| Compound | Symmetry | Functional | Result |
|---|---|---|---|
| PbSb2Te4 | R-3m | r²SCAN+rVV10 | stiffness matrix element C11 76.0 GPa; stiffness matrix element C12 18.2 GPa; stiffness matrix element C13 21.1 GPa; stiffness matrix element C33 37.6 GPa; stiffness matrix element C44 26.5 GPa; stiffness matrix element C14 13.4 GPa |
| Ag3Au3Zn2 | Cmcm | r2SCAN | absorption cross section per unit volume of a small sphere in water from 400 to 700 nm 28 μm²/μm³; absorption cross section per unit volume of a small sphere in water from 700 to 1350 nm 1.6 μm²/μm³ |
| Th2Se5 | Pbcn | r2SCAN | average QTAIM atomic volume of Th 21.0 Å^3; average QTAIM atomic volume of Se 26.2 Å^3 |
| Sc8P3Se4S | R-3m | r2SCAN | ε1 at 633 nm 2.5; imaginary part of the dielectric function at 633 nm 4.6 |
| Sc3Ni8Sn | R3m | r2SCAN | color coordinate L* 80; a* coordinate in CIELAB color space 0.00; b* 1; chroma (C*ab) 1 |
| CaMg6Zr | P-6m2 | r2SCAN | absorption cross section per unit volume of a small sphere in water from 400 to 700 nm 17 μm²/μm³; absorption cross section per unit volume of a small sphere in water from 700 to 1350 nm 5.6 μm²/μm³ |
| Ta4Nb3Rh | P4/mmm | r2SCAN | occupation n_5d per Ta atom 3.9; normalized first moment of the occupied Ta 5d projected density of states about EF -2.00 eV; occupation n_4d per Nb atom 4.3; normalized first moment of the occupied Nb 4d projected density of states about EF -1.81 eV; occupation n_4d per Rh atom 8.2; normalized first moment of the occupied Rh 4d projected density of states about EF -3.43 eV |
| Na2Ca3HfO6 | C2/m | r²SCAN+SOC | VB split-off energy 0.061 eV; spin splitting of the valence band 0.00 meV; linear-in-k valence-band spin-splitting parameter 0.00 eV Å; spin-splitting energy ΔE (CB) 0.00 meV; linear spin-splitting coefficient of the conduction band 0.00 eV Å |
| Mg11Pd4In9 | Cmmm | r2SCAN | Bader partial charge averaged over Mg sites 1.53 e; Bader partial charge averaged over Pd sites -1.83 e; Bader partial charge averaged over In sites -1.06 e |
| ScHf3Si4 | Pm | r2SCAN | volume per atom 17.1 Å³/atom |
| Ca3In2P4 | C2/c | r2SCAN | bulk modulus under hydrostatic loading 39.2 GPa |
| ordered Cs0.5Rb1.5HgSn | Pm | r2SCAN | Bader partial charge averaged over Cs sites 0.67 e; Bader partial charge averaged over Rb sites 0.72 e; Bader partial charge averaged over Hg sites -0.60 e; Bader partial charge averaged over Sn sites -0.81 e |